Computed values

crystal  space group  case  method  remark  result
isolated neutral H–La atom pair  -  lowest electronic state found, relative to the separate atoms  scalar-relativistic MP2  not checked against measurements  pair potential V(r) at r = 0.35 Å 349.9 eV; pair potential V(r) at r = 0.4 Å 254.1 eV; pair potential V(r) at r = 0.45 Å 190.7 eV; pair potential V(r) at r = 0.5 Å 146.5 eV; pair potential V(r) at r = 0.6 Å 89.18 eV; pair potential V(r) at r = 0.7 Å 55.35 eV
CTi  Fm$\bar{3}$m  vacancy-mediated migration of Co, on C's site, paired with a vacancy of C, rich limits set by the pure elements or spontaneous vacancies, ignoring other compounds  optB86b-vdW on r2SCAN geometries  the same calculation in r2SCAN missed its lab check; a lower path may be missing; diffusion in real samples may be far faster  Q with thermal equilibrium vacancies (Ti-rich limit) 2.12 eV; Q with thermal equilibrium vacancies (C-rich limit) 2.98 eV
the reaction CF2O* → CF2* + O* on Ir(211)  -  -  r2SCAN+rVV10//rev-vdW-DF2  the same calculation in rev-vdW-DF2 missed its lab check  forward barrier E$_a$,fwd, referenced to the adsorbed reactant 0.81 eV; TS energy vs. gas-phase reactant -0.51 eV
Sc_Al–O_N pair at the 180° (21$\bar{3}$0) domain wall in wurtzite AlN  -  an IDB* with a kink every 2½ cells, whose step moves those kinks, charge +1, defect at (0.333, 0.667, 0) and (-0.333, 0.333, 0) of the non-polar parent's cell, one defect per 123 Å² of wall  r2SCAN on r2SCAN+rVV10 geometries  not checked against measurements  activation energy for motion of an equal area of pristine domain wall 1.519 eV
a free-standing (011) film of 8 cation layers cut from polar orthorhombic (Pca21) Hf0.5Zr0.5O2  -  polar axis c, Hf and Zr in alternate planes, with 1 × (NH2⁻ added on the positive face and H⁺ added on the negative face) per 37 Å² cell  LDA on r2SCAN+rVV10 geometries  not checked against measurements  specific surface energy (mean of both faces, relative to the crystal and free NH3 at 0 K) 1.38 J/m^2; energy with respect to the bulk monoclinic (P21/c) phase and isolated NH$_3$ at 0 K 446.8 meV per cation; energy of the uncleaved crystal above the bulk monoclinic phase (space group P21/c) 43.3 meV per cation
Mo(110) (clean surface)  -  surface Mo atom (bonded to 10 Mo, and to Cl and Al of the adsorbate; 0.1 Å above the adsorbate-free surface's top heavy atom; one of 2 alike) beside reacted AlCl3 (split into AlCl (on Mo) and 2 × Cl (on Mo)), coverage 0.89 per nm²  r2SCAN on r2SCAN+rVV10 geometries  other products may be lower  atoms-in-molecules (AIM) charge on Mo in the ground state -0.09 e; Bader charge on core-ionised Mo, counting the hole's positive charge -0.53 e; range (max − min) of Mo 3d5/2 shifts over like atoms in the initial-state approximation 0.14 eV
bare RuAl (110) substrate  -  C atom (in C8H12Pt; bonded to H and 2 C, and to Ru of the surface; C-C 1.46 to 1.47 Å, C-surface Ru 2.33 Å) of reacted Pt(MeCp)Me3 (split into C8H12Pt (on Al and Ru), CH3 (on Al and Ru) and H (on Ru)), coverage 1.00 per nm²  r2SCAN ΔSCF on r2SCAN+rVV10 geometries  not checked against measurements; other products may be lower  core-level C 1s binding-energy shift (relative to C bonded to H, 2 C and Pt in gaseous Pt(MeCp)Me3, 1.41, 1.43 and 2.33 Å from its heavy neighbours, after adding the adsorbate-free surface's work function) -1.86 eV; initial-state part of the C 1s shift (relative to C bonded to H, 2 C and Pt in gaseous Pt(MeCp)Me3, 1.41, 1.43 and 2.33 Å from its heavy neighbours, after adding the adsorbate-free surface's work function) 0.57 eV; final-state (screening) part of the C 1s shift (relative to C bonded to H, 2 C and Pt in gaseous Pt(MeCp)Me3, 1.41, 1.43 and 2.33 Å from its heavy neighbours, after adding the adsorbate-free surface's work function) -2.43 eV
insertion channel of the gas-phase SiH$_2$ + SiH$_3$CH$_3$ reaction leading to CH$_3$SiH$_2$SiH$_3$  -  -  CCSD(T)//ωB97X-D3(BJ)  the same calculation in ωB97M-V missed its lab check on activation energies  enthalpy of the singlet transition state relative to the separated reactants at 298 K -48.9 kJ mol⁻¹
amorphous In-Ga mixed oxide with a molar In-to-Ga ratio of 3:1  -  O atom (bonded to 2 In and 1 Ga at 1.85 to 2.14 Å), defect-free, quenched sample 1  LAK on r2SCAN geometries  such values missed their lab check; a learned potential made the glass  ¹⁷O C_Q 5.63 MHz
amorphous In-Ga mixed oxide with a molar In-to-Ga ratio of 1:1  -  In atom (bonded to 6 O; 3.42 Å from the defect) at interstitial H (charge -1; as a hydroxyl; nearest metals Ga at 2.5 Å, In at 2.6 Å, Ga at 2.8 Å, In at 3.2 Å and In at 3.3 Å)  HSE06 on r2SCAN geometries  such values missed their lab check, which had only other elements; a learned potential made the glass; metals trap two of the electrons, and in HSE06 such forms are almost never as stable as charge +1  ¹¹⁵In NQCC (C_Q) 267 MHz
c-BN  -  Fe-on-B substitution  HSE06  less sure for a partly filled d or f shell; the host's gap may be too narrow; this method missed its lab check  (+1/0) defect level above the top of the valence band 1.46 eV; (+1/0) defect level below the bottom of the conduction band 4.33 eV; (0/−1) defect level above the top of the valence band 3.23 eV; (0/−1) defect level below the bottom of the conduction band 2.56 eV
gas-phase reaction Si3H8 → Si2H6 + SiH2  -  -  PBE0-D3(BJ)//ωB97M-V  the same calculation in ωB97M-V missed its lab check on main-group barriers; the saddle lies below the separated products  activation enthalpy ΔH‡ at 298 K, one step 166.9 kJ mol⁻¹
hexagonal wurtzite GaN containing scandium on 25% of cation sites, arranged as whole columns along [0001]  -  stress-free, Ga36Sc12N48 cell, lowest unconstrained path found for polarization reversal in 48 formula units  LDA  not checked against measurements  barrier height for polarization switching 97.9 meV per formula unit
TaRuP  Pnma  r2SCAN structure, axes b < a < c  HSE06 + Boltzmann transport with a constant mean free path  the same calculation in r2SCAN missed its lab check; so anisotropic that a polycrystal's value can lie far from the mean  Hall carrier concentration n$_H$ at 295 K (from the magnitude of the mean R$_H$) 3.75 ×10²² cm⁻³; 295 K Hall mobility per nm of MFP 0.379 cm2/V·s
reaction Ru(OH)* + H* → Ru* + H2O* on Ru/Si-terminated CsCl-type RuSi(110)  -  -  optB88-vdW//rev-vdW-DF2  this method puts whole depositions too far uphill  reaction energy with each species adsorbed separately 0.59 eV
wurtzite-structure Al$_{0.75}$Sc$_{0.25}$N with 12.5% cation-site occupancy by titanium and 4.17% charge-compensating metal-site vacancies  -  stress-free, one quasi-random Al28Sc12Ti6N48 cell, single domain  PBEsol  the same calculation in r2SCAN+rVV10 missed its lab check; functionals disagree widely  substrate-clamped piezoelectric response d33,f along c 35.22 pm/V
SiMe2(NMe2)2 adsorbed on bare Ni(111)  -  coverage 1.20 per nm², intact  r2SCAN+rVV10  this method missed its lab check  ΔE$_{ads}$ (negative means binding) -1.59 eV
the reaction BH2OC(CH3)(CHC(CH3)(O))* → acac* + BH2* on Rh(211)  -  acac: acetylacetonate  harmonic transition-state theory on RPBE//rev-vdW-DF2  -  log10 of the forward rate constant in s⁻¹ at 200 °C 6.4; log10 of the forward rate constant in s⁻¹ at 300 °C 7.6; log10 of the forward rate constant in s⁻¹ at 400 °C 8.5; base-10 logarithm of the per-site reverse rate constant in s⁻¹ at 300 °C and unit coverages 2.5; log10 of the reactive sticking coefficient at 300 °C -6.2
aqueous cleavage of the Si-O bond of SiF3-OSi(CH3)3 (a cluster model of a silylated oxide or low-k film) by acid hydrolysis with H3O⁺  -  3 further explicit waters, etchant at 1 mol/L, associative path  PBE0-D3(BJ)/SMD//B3LYP-D4  this method missed its lab check  Gibbs free energy barrier at 25 °C (largest rise from the reactants or any preceding minimum) 75.1 kJ mol⁻¹; log10 of the per-bond transition state theory rate in s⁻¹ at 25 °C in 1 M etchant -0.4
the reaction AlBrI3* → AlBrI2* + I* on Al-terminated γ-TiAl(110)  -  -  RPBE//rev-vdW-DF2  -  forward barrier E$_a$,fwd, referenced to the adsorbed reactant 0.00 eV
the reaction CCC(CH3)CO* + O* → CCC(CH2)CO* + OH* on Ru(10-15)  -  -  harmonic transition-state theory on optB88-vdW//rev-vdW-DF2  the same calculation in rev-vdW-DF2 missed its lab check on barriers  log10 k$_{fwd}$ (s⁻¹ per site, unit coverages) at 200 °C -2.5; log10 k$_{fwd}$ (s⁻¹ per site, unit coverages) at 300 °C 0.1; log10 k$_{fwd}$ (s⁻¹ per site, unit coverages) at 400 °C 1.8; base-10 logarithm of the per-site reverse rate constant in s⁻¹ at 300 °C and unit coverages 3.8
isolated neutral Na–Ar atom pair  -  lowest electronic state found, relative to the separate atoms  scalar-relativistic MP2  not checked against measurements  pair potential V(r) at r = 2.6 Å 0.260 eV; pair potential V(r) at r = 2.8 Å 0.170 eV; pair potential V(r) at r = 3 Å 0.117 eV; pair potential V(r) at r = 3.25 Å 0.073 eV
a regular Ga-O bond near the interface of amorphous Al2O3 on amorphous InGa3Zn2O8  -  0.9 Å into the amorphous InGa3Zn2O8 from interface 2, total charge 0, reaction: Ga-O + H2 → Ga-H + H-O  HSE06 + transition-state theory with a kT/h prefactor  one path at one site in one model; not checked against measurements  log10(k$_{forward}$ [s⁻¹]), ZPE included, at 125 °C 1.0; log10(k$_{forward}$ [s⁻¹]), ZPE included, at 400 °C 6.1; log10(k$_{rev}$/s⁻¹) with zero-point energy correction at 125 °C 8.9; log10(k$_{rev}$/s⁻¹) with zero-point energy correction at 400 °C 10.8
dangling bond on a silicon atom with two Si and one O nearest neighbors, in the vicinity of the interface of the Si(001)/SiO$_2$/HfO$_2$ stack  -  0.6 Å into the Si from interface 1, the upper (001) face of Si against SiO2, total charge 0, reaction: Si• + NH3 → Si-NH2 + H  RPBE + transition-state theory with a kT/h prefactor  one path at one site in one model; the bonds that change differ from those named; the released atom ends up bonded, not free; may include a change elsewhere in the stack; the products have a lower arrangement; not checked against measurements  log10(k$_{rev}$/s⁻¹) with zero-point energy correction at 125 °C 5.9; log10(k$_{rev}$/s⁻¹) with zero-point energy correction at 400 °C 9.0